Q: What does Boltzmann equation in r²SCAN+U, with O's mass set to 48 give for delafossite AgCoO2 (space group R-3m) (temperature: 300, grain: 50, mass of: O, mass: 48.0)?
A: The directionally averaged κ_L at 300 K from the r2SCAN+U phonon BTE with one element's mass altered is 50.08 W/(m·K), the κ_L along the highest-κ_L direction with one element's mass modified (BTE, r²SCAN+U, 300 K) is 60.15 W/(m·K), the lattice thermal conductivity along the least conductive direction at 300 K (BTE, r2SCAN+U, atomic mass of one element modified) is 29.93 W/(m·K), the lattice thermal conductivity anisotropy ratio κ_max/κ_min at 300 K (BTE, r2SCAN+U, one element's mass changed) is 2.01, the r2SCAN+U BTE mean phonon thermal conductivity κ_ph at 300 K with no isotope disorder and the mass of one element substituted is 50.66 W/(m·K) and the average phonon linewidth-to-frequency ratio at 300 K from the r2SCAN+U Boltzmann transport equation with the mass of one element modified is 0.48 %.

Q: What does Boltzmann equation in r²SCAN+U, with Tm's mass set to 27 give for CuTmO2 (space group R-3m) (temperature: 300, mass of: Tm, mass: 27.0)?
A: The directionally averaged κ_L at 300 K from the r2SCAN+U phonon BTE with one element's mass altered is 27.47 W/(m·K), the κ_L along the highest-κ_L direction with one element's mass modified (BTE, r²SCAN+U, 300 K) is 30.59 W/(m·K), the lattice thermal conductivity along the least conductive direction at 300 K (BTE, r2SCAN+U, atomic mass of one element modified) is 25.91 W/(m·K), the lattice thermal conductivity anisotropy ratio κ_max/κ_min at 300 K (BTE, r2SCAN+U, one element's mass changed) is 1.18, the r2SCAN+U BTE mean phonon thermal conductivity κ_ph at 300 K with no isotope disorder and the mass of one element substituted is 28.22 W/(m·K) and the average phonon linewidth-to-frequency ratio at 300 K from the r2SCAN+U Boltzmann transport equation with the mass of one element modified is 1.10 %.

Q: What does Boltzmann equation in r²SCAN+U, with Hf's mass set to 51 give for HfVO3 (space group R3c) (temperature: 300, mass of: Hf, mass: 51.0) (remark: without scattering by spins)?
A: The directionally averaged κ_L at 300 K from the r2SCAN+U phonon BTE with one element's mass altered is 22.08 W/(m·K), the κ_L along the highest-κ_L direction with one element's mass modified (BTE, r²SCAN+U, 300 K) is 25.18 W/(m·K), the lattice thermal conductivity along the least conductive direction at 300 K (BTE, r2SCAN+U, atomic mass of one element modified) is 20.53 W/(m·K), the lattice thermal conductivity anisotropy ratio κ_max/κ_min at 300 K (BTE, r2SCAN+U, one element's mass changed) is 1.23, the r2SCAN+U BTE mean phonon thermal conductivity κ_ph at 300 K with no isotope disorder and the mass of one element substituted is 22.12 W/(m·K) and the lattice thermal conductivity along the a axis at 300 K from the Boltzmann transport equation using r²SCAN+U, with the mass of one element altered is 20.53 W/(m·K).

Task: estimate the Boltzmann equation in r²SCAN+U, with Cu's mass set to 16 result for delafossite ScCuO2 (space group R-3m) (temperature: 300, mass of: Cu, mass: 16.0).
Answer: directionally averaged κ_L at 300 K from the r2SCAN+U phonon BTE with one element's mass altered 32.09 W/(m·K), κ_L along the highest-κ_L direction with one element's mass modified (BTE, r²SCAN+U, 300 K) 41.24 W/(m·K), lattice thermal conductivity along the least conductive direction at 300 K (BTE, r2SCAN+U, atomic mass of one element modified) 27.52 W/(m·K), lattice thermal conductivity anisotropy ratio κ_max/κ_min at 300 K (BTE, r2SCAN+U, one element's mass changed) 1.50, r2SCAN+U BTE mean phonon thermal conductivity κ_ph at 300 K with no isotope disorder and the mass of one element substituted 32.24 W/(m·K) and average phonon linewidth-to-frequency ratio at 300 K from the r2SCAN+U Boltzmann transport equation with the mass of one element modified 1.30 %

Task: estimate the Boltzmann equation in r²SCAN+U, with Zr's mass set to 183.8 result for W3ZrO8 (space group P3m1) (temperature: 300, mass of: Zr, mass: 183.8).
Answer: directionally averaged κ_L at 300 K from the r2SCAN+U phonon BTE with one element's mass altered 11.69 W/(m·K), κ_L along the highest-κ_L direction with one element's mass modified (BTE, r²SCAN+U, 300 K) 13.27 W/(m·K), lattice thermal conductivity along the least conductive direction at 300 K (BTE, r2SCAN+U, atomic mass of one element modified) 8.53 W/(m·K), lattice thermal conductivity anisotropy ratio κ_max/κ_min at 300 K (BTE, r2SCAN+U, one element's mass changed) 1.56, r2SCAN+U BTE mean phonon thermal conductivity κ_ph at 300 K with no isotope disorder and the mass of one element substituted 11.91 W/(m·K) and average phonon linewidth-to-frequency ratio at 300 K from the r2SCAN+U Boltzmann transport equation with the mass of one element modified 0.87 %

Q: What does Boltzmann equation in r²SCAN+U, with Cd's mass set to 24.3 give for V2CdO4 (space group I41/a) (temperature: 300, mass of: Cd, mass: 24.3) (remark: without scattering by spins)?
A: The directionally averaged κ_L at 300 K from the r2SCAN+U phonon BTE with one element's mass altered is 14.88 W/(m·K), the κ_L along the highest-κ_L direction with one element's mass modified (BTE, r²SCAN+U, 300 K) is 15.47 W/(m·K), the lattice thermal conductivity along the least conductive direction at 300 K (BTE, r2SCAN+U, atomic mass of one element modified) is 13.69 W/(m·K), the lattice thermal conductivity anisotropy ratio κ_max/κ_min at 300 K (BTE, r2SCAN+U, one element's mass changed) is 1.13, the r2SCAN+U BTE mean phonon thermal conductivity κ_ph at 300 K with no isotope disorder and the mass of one element substituted is 14.91 W/(m·K) and the lattice thermal conductivity along the a axis at 300 K from the Boltzmann transport equation using r²SCAN+U, with the mass of one element altered is 15.47 W/(m·K).

Task: estimate the Boltzmann equation in r²SCAN+U, with W's mass set to 52 result for WBO3 (space group R-3c) (temperature: 300, mass of: W, mass: 52.0) (remark: without scattering by spins).
Answer: directionally averaged κ_L at 300 K from the r2SCAN+U phonon BTE with one element's mass altered 40.39 W/(m·K), κ_L along the highest-κ_L direction with one element's mass modified (BTE, r²SCAN+U, 300 K) 40.95 W/(m·K), lattice thermal conductivity along the least conductive direction at 300 K (BTE, r2SCAN+U, atomic mass of one element modified) 39.26 W/(m·K), lattice thermal conductivity anisotropy ratio κ_max/κ_min at 300 K (BTE, r2SCAN+U, one element's mass changed) 1.04, r2SCAN+U BTE mean phonon thermal conductivity κ_ph at 300 K with no isotope disorder and the mass of one element substituted 40.88 W/(m·K) and lattice thermal conductivity along the a axis at 300 K from the Boltzmann transport equation using r²SCAN+U, with the mass of one element altered 40.95 W/(m·K)

Task: estimate the Boltzmann equation in r²SCAN+U, with Cs's mass set to 39.1 result for CuCsO (space group Cmcm) (temperature: 300, mass of: Cs, mass: 39.1).
Answer: directionally averaged κ_L at 300 K from the r2SCAN+U phonon BTE with one element's mass altered 1.98 W/(m·K), κ_L along the highest-κ_L direction with one element's mass modified (BTE, r²SCAN+U, 300 K) 3.28 W/(m·K), lattice thermal conductivity along the least conductive direction at 300 K (BTE, r2SCAN+U, atomic mass of one element modified) 1.19 W/(m·K), lattice thermal conductivity anisotropy ratio κ_max/κ_min at 300 K (BTE, r2SCAN+U, one element's mass changed) 2.76, r2SCAN+U BTE mean phonon thermal conductivity κ_ph at 300 K with no isotope disorder and the mass of one element substituted 1.99 W/(m·K) and average phonon linewidth-to-frequency ratio at 300 K from the r2SCAN+U Boltzmann transport equation with the mass of one element modified 4.94 %

Task: estimate the Boltzmann equation in r²SCAN+U, with O's mass set to 4 result for NiO (space group Fm-3m) (temperature: 300, mass of: O, mass: 4.0) (remark: without scattering by spins).
Answer: directionally averaged κ_L at 300 K from the r2SCAN+U phonon BTE with one element's mass altered 88.31 W/(m·K), κ_L along the highest-κ_L direction with one element's mass modified (BTE, r²SCAN+U, 300 K) 88.31 W/(m·K), lattice thermal conductivity along the least conductive direction at 300 K (BTE, r2SCAN+U, atomic mass of one element modified) 88.31 W/(m·K), lattice thermal conductivity anisotropy ratio κ_max/κ_min at 300 K (BTE, r2SCAN+U, one element's mass changed) 1.00, r2SCAN+U BTE mean phonon thermal conductivity κ_ph at 300 K with no isotope disorder and the mass of one element substituted 120.94 W/(m·K) and lattice thermal conductivity along the a axis at 300 K from the Boltzmann transport equation using r²SCAN+U, with the mass of one element altered 88.31 W/(m·K)

Task: estimate the Boltzmann equation in r²SCAN+U, with Ge's mass set to 28.1 result for GeV2O4 (space group Fd-3m) (temperature: 300, mass of: Ge, mass: 28.1) (remark: without scattering by spins).
Answer: directionally averaged κ_L at 300 K from the r2SCAN+U phonon BTE with one element's mass altered 44.04 W/(m·K), κ_L along the highest-κ_L direction with one element's mass modified (BTE, r²SCAN+U, 300 K) 44.04 W/(m·K), lattice thermal conductivity along the least conductive direction at 300 K (BTE, r2SCAN+U, atomic mass of one element modified) 44.04 W/(m·K), lattice thermal conductivity anisotropy ratio κ_max/κ_min at 300 K (BTE, r2SCAN+U, one element's mass changed) 1.00, r2SCAN+U BTE mean phonon thermal conductivity κ_ph at 300 K with no isotope disorder and the mass of one element substituted 44.30 W/(m·K) and lattice thermal conductivity along the a axis at 300 K from the Boltzmann transport equation using r²SCAN+U, with the mass of one element altered 44.04 W/(m·K)